DFT results

C13H10N4O5 (No. 5) was studied in r2SCAN+D3(BJ), where its E_form equals -0.2 eV atom⁻¹.
WIrCu4 (No. 216) was studied in HSE06 hybrid DFT, where its E_form equals 0.2 eV atom⁻¹.
Within PET-OMat-S (machine-learned potential), Ti3MoAlCo (No. 38) is found to have an E_form of -0.3 eV atom⁻¹.
Within DFT (PBEsol), AuNiS2 (C2/c) is found to have an E_form of -0.3 eV atom⁻¹.
RuPtAg2Al4 (No. 99) was studied in RPA@PBEsol (remark: doubtful: it includes the strain energy of another functional's geometry), where its E_form equals -0.5 eV atom⁻¹.
Within BEEF-vdW, Sn2Zr2O (No. 123) is found to have an E_form of -0.8 eV atom⁻¹.
Within BEEF-vdW, La2Ni2O7 (No. 227) is found to have an E_form of -1.9 eV atom⁻¹.
Within HSE06 hybrid DFT, EuCu (No. 194) is found to have an E_form of -0.1 eV atom⁻¹.
Within r2SCAN meta-GGA, In2Al5P3Sb4 (No. 160) is found to have an E_form of -0.3 eV atom⁻¹.
Within DFT (PBEsol), HfNbIr6 (No. 225) is found to have an E_form of -0.7 eV atom⁻¹.
Within PET-OMat-S (machine-learned potential), TaTi2 (Fd-3m) is found to have an E_form of 0.2 eV atom⁻¹.
K4ThSe4 (No. 12) was studied in r2SCAN meta-GGA, where its E_form equals -1.6 eV atom⁻¹.
Ba2TlVO6 (No. 148) was studied in HSE06 hybrid DFT (remark: doubtful), where its E_form equals -2.2 eV atom⁻¹.
Within SevenNet-0 (machine-learned potential), TaNb4MoC3 (No. 8) is found to have an E_form of -0.5 eV atom⁻¹.
Within LAK, LiMgPtBi (No. 216) is found to have an E_form of -0.4 eV atom⁻¹.
BaPdRhGe2 (F222) (F222 order) was studied in DFT (PBEsol), where its E_form equals -0.7 eV atom⁻¹.
TiNi6Si (P4/mmm) was studied in HSE06 hybrid DFT, where its E_form equals -0.4 eV atom⁻¹.
Within DFT (PBEsol), CoTiVO4 (No. 8) is found to have an E_form of -2.1 eV atom⁻¹.
Within r2SCAN meta-GGA, Ga5AlP4Sb2 (P3m1) is found to have an E_form of -0.4 eV atom⁻¹.
Within DFT (PBEsol), Au12Sn3Sb (No. 42) is found to have an E_form of -0.1 eV atom⁻¹.
Within HSE06 hybrid DFT, SrLi2Cu (No. 63) is found to have an E_form of 0.0 eV atom⁻¹.
Within DFT (PBEsol), Pd9AuSn2 (No. 123) is found to have an E_form of -0.4 eV atom⁻¹.
K2ZrPoO6 (No. 225) was studied in SCAN+rVV10, where its E_form equals -2.1 eV atom⁻¹.
Within rMS-RPBEl, TiCo4Ge3 (No. 139) (remark: doubtful: it includes the strain energy of another functional's geometry) is found to have an E_form of -0.4 eV atom⁻¹.